{"formula": "(HF)4(ClF)", "sg": "P1", "xc": "BSE on r2SCAN", "energy of the first Cl K-edge peak below the conduction band minimum (BSE) [eV]": 7.3}